{"compound": "wurtzite GaN", "space_group": "P63mc", "system": "As on N's site, in its lowest form at each charge", "method": "HSE06", "remark": "not checked against measurements", "algebraically smallest eigenvalue of Pij, the elastic dipole tensor, in the 0 charge state (positive if the crystal expands) [eV]": 21.1, "median of the three elastic dipole tensor eigenvalues for the defect with charge 0 (positive when the crystal tends to expand) [eV]": 21.1, "P1 in the 0 charge state (elastic dipole principal values ordered P1 ≥ P2 ≥ P3, positive for dilatation of the crystal) [eV]": 22.1}
{"compound": "non-crystalline InGaZnO4 formed by cooling at 270 kelvin per picosecond", "system": "O atom (bonded to 1 Ga and 3 Zn; 3.20 Å from the defect) at an O vacancy (charge +2; the missing O was bonded to 1 In, 1 Ga and 2 Zn; nearest metals Ga at 2.2 Å, In at 2.4 Å, Zn at 2.7 Å, Zn at 2.9 Å and Ga at 3.3 Å)", "method": "r2SCAN", "remark": "not checked against measurements; a learned potential made the glass; without the cell's charged background, about 0.2 eV higher per unit of positive charge; with the core hole its sign may differ", "initial-state ΔBE(O 1s) vs. the O mean in the defect-free film [eV]": 0.46, "initial-state chemical shift of the O 1s XPS binding energy from the same atom's defect-free value [eV]": -0.19}
{"compound": "orthorhombic Pd9Si2", "space_group": "Pnma, orthorhombic", "method": "rev-vdW-DF2", "mean atomic volume [Å³/atom]": 15}
{"compound": "anatase (titanium(IV) oxide)", "system": "Cl in an interstitial position", "method": "DD-RSH-CAM", "remark": "a lower state may be missing; a charge may not be stable; this method missed its lab check", "transition level ε(+/0) measured from the VBM [eV]": 3.00, "transition level ε(+/0) measured down from the CBM [eV]": 1.66, "transition level ε(0/-) measured from the VBM [eV]": 3.09, "transition level ε(0/-) measured down from the CBM [eV]": 1.57}
{"compound": "elemental silicon (Si)", "system": "Au in an interstitial position, defect charge +1, carrier-phonon scattering not included", "method": "PBEsol (partly with r2SCAN force constants) + T-matrix and Boltzmann transport", "remark": "the same calculation in r2SCAN missed its lab check on dopants that give free carriers; rough, as it's largely extrapolated to long waves; from a small supercell, whose images affect the defect strongly; rough, as an atom is too loosely held to be harmonic", "lattice thermal conductivity κL (300 K, 1e21 defects/cm³) [W/(m K)]": 11.7}
{"compound": "gaseous Hf(OH)⁻", "system": "anion of: hydroxohafnium", "method": "ωB97M-V//ωB97X-D3(BJ)", "remark": "an electronic state is unsure; more diffuse functions might bind the anion more; the ion is at best metastable", "multiplicity of the electronic ground state": 3}
{"compound": "the reaction cyclo[CH(Si)CHCHCHCH]* → (Cp)* + Si* on Si-terminated hexagonal MoSi2(10-11)", "method": "harmonic transition-state theory on rev-vdW-DF2", "remark": "this method missed its lab check on barriers", "log10 k_fwd (s⁻¹) at 200 °C": 0.9, "log10 k_fwd (s⁻¹) at 300 °C": 3.3, "log10 k_fwd (s⁻¹) at 400 °C": 4.9, "log10 kb (s⁻¹ per site, unit coverages) at 300 °C": 7.5}
{"compound": "gas-phase dissociative ionization e⁻ + InMe2(Me-amd) → InMe2 + Me-amd⁺ (rearranged) + 2 e⁻", "system": "Me-amd: N,N'-dimethylacetamidinato", "method": "B2GP-PLYP-D3(BJ)//ωB97X-D3(BJ)", "remark": "not checked against measurements", "thermochemical onset at 0 K [eV]": 11.87}
{"compound": "scission of surface-bound Al(CH3)2F into surface-bound Al(CH3)F and CH3 on the Al/Ir termination of IrAl(110)", "method": "harmonic transition-state theory on RPBE//rev-vdW-DF2", "log10 k_fwd (s⁻¹) at 200 °C": 11.0, "log10 k_fwd (s⁻¹) at 300 °C": 11.4, "log10 k_fwd (s⁻¹) at 400 °C": 11.7, "log10 kb (s⁻¹ per site, unit coverages) at 300 °C": 7.4, "log₁₀ of the surface reaction probability per collision from the gas phase at 300 °C": 0.0}
{"compound": "substrate-free Hf0.5Zr0.5O2 film with a thickness of 8 cation layers, cut parallel to the (011) plane of the polar Pca21 crystal", "system": "polar along c, Hf and Zr ordered in alternate layers, positive face with 3 adsorbed H2O minus 1 H⁺, negative face with 3 adsorbed H2O plus 1 H⁺, all per 37 Å²", "method": "r2SCAN+rVV10", "remark": "not checked against measurements", "relative change in interlayer spacing from the bulk value for cation layers 1 and 2 (layer 1 at the positive face of the polarisation) [%]": -7.2, "relative change in interlayer spacing from the bulk value for cation layers 2 and 3 (layer 1 at the positive face of the polarisation) [%]": 3.1, "relative change in interlayer spacing from the bulk value for cation layers 3 and 4 (layer 1 at the positive face of the polarisation) [%]": -1.1, "relative change in interlayer spacing from the bulk value for cation layers 4 and 5 (layer 1 at the positive face of the polarisation) [%]": 0.5, "relative change in interlayer spacing from the bulk value for cation layers 5 and 6 (layer 1 at the positive face of the polarisation) [%]": -0.3, "relative change in interlayer spacing from the bulk value for cation layers 6 and 7 (layer 1 at the positive face of the polarisation) [%]": 0.8}
{"compound": "Ga2O3 in the amorphous state", "system": "Ga atom (with a share of the trapped electrons; neighbours O at 1.92, 1.97, 2.00 and 2.10 Å; nearest metal Ga at 2.43 Å; 5.37 Å from the defect) at interstitial H (charge -1; as a hydroxyl; nearest metals Ga at 2.4 Å, Ga at 2.4 Å, Ga at 2.5 Å, Ga at 2.8 Å and Ga at 3.2 Å)", "method": "r2SCAN", "remark": "a learned potential made the glass; metals trap two of the electrons, and in HSE06 such forms are almost never as stable as charge +1; includes a lasting rearrangement of the glass", "change in atomic-sphere s occupancy Δns (same atom, with the defect minus without)": 0.10}
{"compound": "amorphous SiO2 with 4.1×10¹⁴ OH/cm²", "system": "reaction O-H* + MoCl5 → O-MoCl4* + HCl at a full inhibitor layer of trimethoxy(propyl)silane (bound by Si(nPr)(OMe)3 + H* → SiC5H13O2* + CH4O; 2.8 per nm²), surface cell area 1.45 nm², p = 10 Pa", "method": "transition-state theory on HSE06-D3(BJ)//r2SCAN+rVV10", "remark": "not checked against measurements; a higher saddle may lie on the way; one patch of a glass that a learned potential made; the slab has a lower form; with estimated vibrations", "log k (base 10, k in s⁻¹) for the surface reaction from the adsorbed state at 400 °C": -10.9}